DFT results

According to r²SCAN, B2 RuTi (Pm-3m) has a single-crystal elastic constant C44 of 93.38 GPa, a νH of 0.280, a longitudinal acoustic velocity (polycrystalline average) of 6.747 km s⁻¹, a S-wave velocity of the polycrystalline material of 3.728 km s⁻¹ and a θD^el of 507.5 K.
At the DFT-LDA level, PbTiO₃ (lead titanium oxide) (P4mm, No. 99) ((001)-plane biaxial strain: +1.2%) shows an E_strain of 2.638 meV per atom and a mean biaxial stress (tension positive) of 3.093 GPa.
At the GGA-PBE level, the Ni-Cu-Al compound NiCu₃Al₄ (Pmmm, No. 47) (+2.4% uniaxial strain parallel to [100]) (remark: doubtful: the k-mesh, or the interpolation on it, may be too coarse) shows a DOS within ~0.2 eV of EF of 0.207 states/eV per atom.
At the PW91 level, BaSr₂Sn₃O₉ (barium strontium tin oxide) (P4/mmm, No. 123) shows a computed band-gap energy of 1.2 eV.